* CuAgPO3 in Pc: GGA-PBEsol energy of formation -1.17 eV per atom